Simulation summary

When the etch step (*O)2SiF2 + ClF3(g) → (*O)SiF3 + *OClF2 (ClF3 breaking the Si-O back bond) on a-SiO₂ with a surface fluorine concentration of 4.1 at./nm² (Si site with initial bond lengths Si-F 1.56, 1.58 Å and Si-O 1.60, 1.61 Å, breaking the 1.61 Å bond, 1.45 nm² cell) is calculated with r2SCAN+rVV10 (remark: one edge is a state of the slab's back; one patch of a glass that a learned potential made; one site of one small amorphous model; the surface is metastable, as it has a lower form), the E_HOMO − E_vac of the slab before reaction is -8.85 eV and the slab conduction band minimum (CBM) including surface states, relative to vacuum, before reaction is -2.36 eV.

When the etch step (*N)Si(OH)3 + H2O(g) + H2O(g) → *NH + H2O(g) + Si(OH)4(g) (H2O breaking the last Si-N back bond, with a second H2O as the proton's relay; once the site has reacted with 2 H2O) on amorphous Si3N4 with 4.3 NH2 and 4.3 NH per nm² (at the Si that starts bonded to O at 1.63, O at 1.64, O at 1.64 and N at 1.71 Å, whose 1.71 Å bond breaks, 1.16 nm² cell) is calculated with r2SCAN+rVV10 (remark: its edge-sharing tetrahedra may be unusually reactive; one patch of a glass that a learned potential made; one site of one small amorphous model; the surface is metastable, as it has a lower form), the highest occupied orbital energy ε_HOMO of the slab relative to E_vac (post-step, any volatile product removed) is -4.45 eV, the lowest unoccupied energy level of the slab relative to vacuum after the reaction step and removal of any gaseous product is -0.76 eV and the change in perpendicular dipole moment per cell from the starting surface to the end of the step (positive towards the vacuum, any evolved gas removed) is 0.38 e Å.

When the reaction SnH3* + H* → SnH2* + H2(g) (elimination from an adsorbed fragment; the group's H leaves with the other site's H) at the two atoms of one dimer (Si-SnH3 and Si-H) on otherwise H-covered Si(001)-2×1 (2.36 nm² cell) is calculated with r2SCAN+rVV10 (remark: its k-points omit Γ, so the gap may be too wide), the E_HOMO − E_vac of the slab before the reaction step is -5.41 eV and the lowest unoccupied orbital energy of the unreacted slab on the vacuum scale is -3.43 eV.

When the etch step *AlF2 + *O + HF(g) + H2O(g) → *AlF2-F + *O-H + H2O(g) (HF splitting its H-F bond over AlF2 and O, with H2O as the proton's relay) on Al₂O₃(0001) (α phase) with a fluorinated surface of 5.1 terminal and 5.1 bridging F per square nanometre (in-plane cell area of 1.37 nm²) is calculated with r2SCAN+rVV10, the E_HOMO − E_vac of the slab before reaction is -10.29 eV and the slab conduction band minimum (CBM) including surface states, relative to vacuum, before reaction is -3.76 eV.

We ran r2SCAN+rVV10 on the etch step HBr(g) → Br (on 1 Zr) + H (on 1 O), with the surface's Zr-F and Zr-F formed, and O-Zr and Zr-F parted (HBr splitting its H-Br bond, starting over Zr and O) on m-ZrO₂(-111) with a fluorinated surface holding 18.0 F atoms per nm² (in-plane cell area of 1.33 nm²) (remark: the surface is metastable, as it has a lower form) and found that its E_HOMO − E_vac of the slab before reaction is -9.62 eV, its slab conduction band minimum (CBM) including surface states, relative to vacuum, before reaction is -4.91 eV and its μ_⊥(products adsorbed) − μ_⊥(initial surface) per cell, positive toward the vacuum is 0.04 e Å.